Simulation summary

* silicon dioxide (SiO₂) [#56], +3% biaxial strain in the (100) plane: r2SCAN CBM effective mass 0.52 mₑ; vs lab value: SiO2 (amorphous): electron mass = 0.5 m_e (film, tunnelling effective mass, thermally grown thin oxide, Fowler-Nordheim tunnelling)
* Sr₂HfGeO₆ [#225]: r2SCAN CBM effective mass 0.89 mₑ
* Ca₃SnNb₂O₉ [#164]: PBEsol (remark: doubtful) CBM effective mass 0.62 mₑ
* ordered Mg₀.₂₅Cd₀.₇₅S [#160], +2.4% uniaxial strain along [0001]: PBE (remark: doubtful: the differences between the cells may be largely numerical noise or rounding) CBM effective mass 0.17 mₑ
* Zn₂GeP₂I₂ [#5]: PBE CBM effective mass 0.33 mₑ
* Pb₄MgS₄Se [#8]: PBEsol CBM effective mass 0.22 mₑ
* BaAg₂ZrTe₄ [#35], +0.5% uniaxial strain along [010]: AM05 CBM effective mass 0.52 mₑ
* SrSnBr₄ [#129], at 2 GPa: optB88-vdW CBM effective mass 0.48 mₑ
* aluminium selenide (Al₂Se₃) [#146]: PBEsol CBM effective mass 0.18 mₑ
* ordered Mg₀.₅Zn₀.₅Se [#8], +2.4% uniaxial strain along [001]: PBEsol CBM effective mass 0.14 mₑ
* M'-yttrium orthotantalate [#13], -0.5% biaxial strain in the (100) plane: TPSS CBM effective mass 1.72 mₑ
* matlockite (PbFCl) [P4/nmm], -1.5% biaxial strain in the (001) plane: WC CBM effective mass 0.46 mₑ
* Ba3ZrTi2O9 [P4/mmm], -3% biaxial strain in the (100) plane: PBEsol CBM effective mass 0.62 mₑ
* NaBiHf₂O₆ [#146], at 4 GPa: LDA CBM effective mass 0.54 mₑ
* BaSrZr₂O₆ [#123], +1.5% biaxial strain in the (001) plane, other dimensions held: PBEsol CBM effective mass 0.50 mₑ
* Mg₃Al₂O₆ [#160], +1.6% biaxial strain in the (0001) plane, other dimensions held: r²SCAN+D4 CBM effective mass 0.35 mₑ
* ScAlO3 [R3c]: PBEsol (remark: doubtful) CBM effective mass 2.74 mₑ
* Y₄Sc₃InN₈ [#10]: PBE (remark: doubtful) CBM effective mass 0.24 mₑ
* Ga2Al2PAs3 [P-4m2]: LDA CBM effective mass 0.09 mₑ
* witherite (barium carbonate) [#62]: LDA CBM effective mass 0.90 mₑ
* SnZnSe₂ [#160]: rev-vdW-DF2 (remark: doubtful) CBM effective mass 0.37 mₑ
* Mg2TeSe [P-6m2]: PBEsol CBM effective mass 0.32 mₑ
* caesium bismuthide (Cs₃Bi) [#225]: r2SCAN CBM effective mass 0.16 mₑ
* sodium lanthanum titanate (NaLaTi₂O₆) [#123]: optB88-vdW (remark: doubtful) CBM effective mass 0.62 mₑ
* Ca₃Zr₂O₇ [#139]: PBE CBM effective mass 0.55 mₑ
* Cd₃ZnSeTe₃ [#160], at 0.5 GPa: LDA CBM effective mass 0.06 mₑ
* YScIn2N4 [Cm]: GLLB-SC CBM effective mass 0.19 mₑ
* CsRbPt₃S₄ [#65]: PBEsol CBM effective mass 0.99 mₑ
* B3Al2As5 [C2]: PBE+D3(BJ) CBM effective mass 0.36 mₑ
* ordered Ge₁.₅Si₁.₅N₄ [#6], +1.5% biaxial strain in the (001) plane: SCAN CBM effective mass 0.34 mₑ
* ZnSnO₂ [#129]: PBE+D3(BJ) CBM effective mass 0.38 mₑ
* CaTi₂O₅ [#59], at 15 GPa: PBE CBM effective mass 0.81 mₑ